Calculated properties

Pd2AgSn (Fm-3m); r²SCAN; magnetization M 0.00 μB per atom
Zr2MnGe2 (P4/mbm); r²SCAN; mass density 7.05 g/cm3; cohesive energy 5.18 eV/atom; DOS at EF 0.636 per eV per atom
BaSnF6 (R-3); r2SCAN+rVV10; volume per atom 14.2 Å³ per atom
SiONH (Ima2); GGA-PBE; magnetization M 0.00 μB per atom
Cs2FeAuF6 (Fm-3m); r²SCAN; maximum magnetic moment on an individual atom 3.97 μB; saturation magnetization 0.00 T; energetic preference for ferromagnetism over the lowest-lying alternative ordering -21 meV per magnetic atom
ICl3 (P-1); r2SCAN+D4; formation energy from the elements -0.33 eV/atom; vs experiment: formation enthalpy -88.5 kJ/mol, or -0.229 eV/atom (298 K)
MgMnTe2 (P4/nmm); r²SCAN; mass density 4.84 g/cm3; energy relative to competing phases 75 meV per atom; cohesive energy 3.12 eV/atom
Li5CoCl8 (Immm); PBE+U; maximum magnetic moment on an individual atom 2.04 μB; saturation magnetization 0.08 T; energetic preference for ferromagnetism over the lowest-lying alternative ordering 2 meV per magnetic atom